Task: estimate the ωB97M-V//ωB97X-D3(BJ) result for gaseous WCl3(NH2)⁻ (anion of: amidotrichlorotungsten).
Answer: ground-state multiplicity 4

Q: What does r²SCAN+rVV10 give for polar orthorhombic (Pca21) Hf0.5Zr0.5O2 with Ce on 6.25% of the cation sites ((111) film at 0% biaxial strain, one quasi-random Hf15Zr15Ce2O64 cell)?
A: The mean Z* of Ce is 5.50 e, the mean Z* of Hf is 5.28 e, the mean Z* of Zr is 5.36 e and the mean Z* of O is -2.67 e.

Q: What does rev-vdW-DF2//r²SCAN+rVV10 give for the reaction [C5H6O2]H* + MoCl5 → [C5H6O2]MoCl4* + HCl at a full inhibitor layer of acetylacetone (enol) (bound by Hacac → C5H7O2* + ½ H2; 2.4 per nm²) on bare Pt(111) (1.67 nm² cell) (remark: not checked against measurements)?
A: The E_TS relative to the separated reactants is 0.14 eV, the energy barrier with respect to the adsorbed state is 0.81 eV, the reaction energy before product desorption, relative to the separated reactants is -0.28 eV and the reaction energy to the fully separated products, referenced to the separated reactants is 0.14 eV.

Task: estimate the RPBE on r²SCAN geometries result for Fe substituting for Hf at the I2 intrinsic stacking fault on (0001) in Hf (space group P6₃/mmc) (remark: not checked against measurements).
Answer: E_seg at the site nearest the fault plane, negative for binding -0.169 eV